DFT results

PbGeSe₂ (I4₁/amd, #141)
functional: rev-vdW-DF2
density ρ: 6.988 g/cc
average nearest-neighbor distance: 2.843 Å
length of lattice vector a: 5.944 Å
unit cell dimension c: 11.78 Å
average distance from Pb to its 6 nearest neighbors: 3.013 Å
average distance from Ge to its 6 nearest neighbors: 2.917 Å

PtPd₂NiSi₃Ge (Pm, #6)
functional: PBEsol
density ρ: 9.057 g/cc
average nearest-neighbor distance: 2.384 Å
length of lattice vector a: 5.500 Å
lattice constant b: 3.495 Å
unit cell dimension c: 5.948 Å
lattice parameter β (conventional cell): 90.21 degrees

NbW3O8 (C222)
functional: LDA
density ρ: 9.989 g/cc
average nearest-neighbor distance: 1.969 Å
length of lattice vector a: 5.585 Å
lattice constant b: 8.231 Å
unit cell dimension c: 5.587 Å
average distance from Nb to its 6 nearest neighbors: 2.034 Å

hafnium tungsten oxide (HfW₃O₈) (P1, #1)
functional: PBE
density ρ: 11.03 g/cc
average nearest-neighbor distance: 2.043 Å
length of lattice vector a: 4.795 Å
lattice constant b: 4.998 Å
unit cell dimension c: 5.552 Å
average distance from Hf to its 7 nearest neighbors: 2.144 Å

yttrium iron cobalt boride (Y₂FeCo₃B₄) (C222, #21)
functional: PBEsol
density ρ: 6.521 g/cc
average nearest-neighbor distance: 2.152 Å
length of lattice vector a: 5.016 Å
lattice constant b: 9.183 Å
unit cell dimension c: 5.017 Å
average distance from Co to its 4 nearest neighbors: 1.984 Å

AgTeSe₂ (I4/mmm, #139)
functional: PBE
density ρ: 6.814 g/cc
average nearest-neighbor distance: 2.830 Å
length of lattice vector a: 5.820 Å
unit cell dimension c: 5.660 Å
average distance from Te to its 6 nearest neighbors: 2.884 Å
average distance from Se to its 6 nearest neighbors: 2.884 Å

cadmium bismuth oxide (CdBi₂O₆) (Pmn2₁, #31)
functional: r2SCAN
density ρ: 8.167 g/cc
average nearest-neighbor distance: 2.113 Å
length of lattice vector a: 7.985 Å
lattice constant b: 5.770 Å
unit cell dimension c: 5.528 Å
average distance from Cd to its 6 nearest neighbors: 2.325 Å

Mg₃SbAsP₄ (P4̄3m, #215)
functional: PBEsol
density ρ: 3.046 g/cc
average nearest-neighbor distance: 2.551 Å
length of lattice vector a: 5.986 Å
average distance from Sb to its 4 nearest neighbors: 2.667 Å
average distance from As to its 4 nearest neighbors: 2.517 Å

Sb₄S₃Te₂Se (Pm, #6)
functional: r2SCAN+D3(BJ)
density ρ: 5.387 g/cc
average nearest-neighbor distance: 2.620 Å
length of lattice vector a: 11.54 Å
lattice constant b: 3.999 Å
unit cell dimension c: 12.26 Å
lattice parameter β (conventional cell): 91.56 degrees

ZnCdSi₂Bi₄ (I4̄, #82)
functional: r2SCAN
density ρ: 6.915 g/cc
average nearest-neighbor distance: 2.726 Å
length of lattice vector a: 6.422 Å
unit cell dimension c: 12.46 Å
average distance from Cd to its 4 nearest neighbors: 2.868 Å
average distance from Zn to its 4 nearest neighbors: 2.743 Å

niobium molybdenum boride (NbMoB₄) (Immm, #71)
functional: PBEsol
density ρ: 7.245 g/cc
average nearest-neighbor distance: 1.982 Å
length of lattice vector a: 3.072 Å
lattice constant b: 5.323 Å
unit cell dimension c: 6.507 Å
average distance from Nb to its 12 nearest neighbors: 2.406 Å

Na₈SnGeO₆ (P1, #1)
functional: PBEsol
density ρ: 3.060 g/cc
average nearest-neighbor distance: 2.123 Å
length of lattice vector a: 5.733 Å
lattice constant b: 5.798 Å
unit cell dimension c: 8.657 Å
average distance from Sn to its 3 nearest neighbors: 2.037 Å

Cd₈S₄TeSe₃ (P3m1, #156)
functional: PBE
density ρ: 5.042 g/cc
average nearest-neighbor distance: 2.611 Å
length of lattice vector a: 8.653 Å
unit cell dimension c: 7.071 Å
average distance from Se to its 4 nearest neighbors: 2.670 Å
average distance from Te to its 4 nearest neighbors: 2.805 Å

Fe-Ni-Pt compound FeNi₂Pt (P4/mmm, #123)
functional: PBEsol
density ρ: 12.80 g/cc
average nearest-neighbor distance: 2.564 Å
average distance from Ni to its 12 nearest neighbors: 2.566 Å
average distance from Pt to its 12 nearest neighbors: 2.566 Å

SiGeC2 (P-4m2)
functional: PBE
density ρ: 4.574 g/cc
average nearest-neighbor distance: 1.927 Å
average distance from Si to its 4 nearest neighbors: 1.908 Å
average distance from Ge to its 4 nearest neighbors: 1.982 Å

AlInGaSe₂S (Cm, #8)
functional: PBE+D3(BJ)
density ρ: 4.454 g/cc
average nearest-neighbor distance: 2.429 Å
length of lattice vector a: 19.50 Å
lattice constant b: 3.764 Å
unit cell dimension c: 9.214 Å
lattice parameter β (conventional cell): 117.7 degrees

zirconium niobium tungsten nitride (Zr₃NbW₂N₆) (Cm, #8)
functional: r2SCAN
density ρ: 9.854 g/cc
average nearest-neighbor distance: 2.205 Å
length of lattice vector a: 15.49 Å
lattice constant b: 3.085 Å
unit cell dimension c: 5.771 Å
lattice parameter β (conventional cell): 90.23 degrees

chromium molybdenum boride (CrMo₂B₁₂) (Immm, #71)
functional: PBEsol
density ρ: 5.139 g/cc
average nearest-neighbor distance: 1.844 Å
length of lattice vector a: 4.884 Å
lattice constant b: 5.671 Å
unit cell dimension c: 8.717 Å
average distance from Cr to its 12 nearest neighbors: 2.201 Å

NaSc3HgSb2As2 (Cmm2)
functional: PBE
density ρ: 4.551 g/cc
average nearest-neighbor distance: 2.752 Å
length of lattice vector a: 9.027 Å
lattice constant b: 9.375 Å
unit cell dimension c: 6.483 Å
average distance from Sb to its 5 nearest neighbors: 2.906 Å

gallium nitride (GaN) (R3̄m, #166)
functional: PBEsol
density ρ: 5.855 g/cc
average nearest-neighbor distance: 1.743 Å
average distance from N to its 4 nearest neighbors: 1.864 Å
experiment: GaN (P63mc): density = 6.15 g/cm³ (298 K)

W₄Te₃SSe₄ (Pm, #6)
functional: r2SCAN+rVV10
density ρ: 9.046 g/cc
average nearest-neighbor distance: 2.549 Å
length of lattice vector a: 5.816 Å
lattice constant b: 3.375 Å
unit cell dimension c: 13.72 Å
lattice parameter β (conventional cell): 91.53 degrees

LiSrAl₂InP₄ (P4̄2m, #111)
functional: PBEsol
density ρ: 3.073 g/cc
average nearest-neighbor distance: 2.458 Å
length of lattice vector a: 5.821 Å
unit cell dimension c: 6.176 Å
average distance from In to its 4 nearest neighbors: 2.652 Å
average distance from Al to its 4 nearest neighbors: 2.440 Å

bismuth lanthanum iron oxide (Bi₂LaFeO₆) (R3, #146)
functional: PBE
density ρ: 7.602 g/cc
average nearest-neighbor distance: 2.168 Å
length of lattice vector a: 5.974 Å
unit cell dimension c: 15.03 Å
average distance from Fe to its 6 nearest neighbors: 2.123 Å
average distance from La to its 6 nearest neighbors: 2.431 Å

Pd3PtGe4 (Pm)
functional: PBEsol
density ρ: 10.50 g/cc
average nearest-neighbor distance: 2.484 Å
length of lattice vector a: 5.720 Å
lattice constant b: 3.610 Å
unit cell dimension c: 6.167 Å
lattice parameter β (conventional cell): 90.03 degrees

BaPb₃S₂O₁₀ (Cm, #8)
functional: PBE
density ρ: 5.897 g/cc
average nearest-neighbor distance: 1.814 Å
length of lattice vector a: 14.13 Å
lattice constant b: 5.855 Å
unit cell dimension c: 7.427 Å
lattice parameter β (conventional cell): 115.7 degrees

Cr6Cu2CN (Fm-3m)
functional: PBEsol
density ρ: 7.276 g/cc
average nearest-neighbor distance: 2.029 Å
length of lattice vector a: 7.516 Å
average distance from N to its 6 nearest neighbors: 1.870 Å
average distance from C to its 6 nearest neighbors: 1.888 Å

Sn5Si2Ge3 (R3m)
functional: PBEsol
density ρ: 5.147 g/cc
average nearest-neighbor distance: 2.571 Å
length of lattice vector a: 4.267 Å
unit cell dimension c: 53.27 Å
average distance from Ge to its 4 nearest neighbors: 2.563 Å
average distance from Si to its 4 nearest neighbors: 2.559 Å

molybdenum tungsten sulfide (MoWS₆) (P4cc, #103)
functional: r2SCAN+D3(BJ)
density ρ: 4.131 g/cc
average nearest-neighbor distance: 2.165 Å
length of lattice vector a: 5.784 Å
unit cell dimension c: 11.35 Å
average distance from W to its 5 nearest neighbors: 2.287 Å
average distance from Mo to its 5 nearest neighbors: 2.292 Å

CrWMo2O12 (P1)
functional: PBEsol
density ρ: 4.839 g/cc
average nearest-neighbor distance: 1.742 Å
length of lattice vector a: 3.928 Å
lattice constant b: 7.255 Å
unit cell dimension c: 7.463 Å
average distance from W to its 6 nearest neighbors: 1.937 Å

Y4P2Se3 (P-6m2)
functional: r2SCAN
density ρ: 4.463 g/cc
average nearest-neighbor distance: 2.811 Å
length of lattice vector a: 8.496 Å
unit cell dimension c: 3.895 Å
average distance from P to its 6 nearest neighbors: 3.132 Å

zinc-blende gallium arsenide
functional: PBEsol
remark: doubtful
density ρ: 5.214 g/cc
experiment: density = 5.32 g/cm³ (zincblende, 300 K)

HfScZr2Cu4Si8 (I4mm)
functional: PBE
density ρ: 5.917 g/cc
average nearest-neighbor distance: 2.548 Å
length of lattice vector a: 5.249 Å
unit cell dimension c: 18.02 Å
average distance from Hf to its 12 nearest neighbors: 2.858 Å
average distance from Sc to its 12 nearest neighbors: 2.861 Å